When rubidium niobate (RbNbO₃) (R3m, #160) (lattice parameters set to KNbO₃ values) is calculated with hybrid DFT (HSE06), the bulk modulus is 136 GPa.

We ran HSE12s on Ag3AuS2 (R32) and found that its mean electron mass is 0.42 m_e.